crystal, symmetry, functional, R(450 nm) [%], R(550 nm) [%], R(633 nm) [%], R(650 nm) [%]
BaLaZn4, P6/mmm, r2SCAN, 51, 57, 62, 61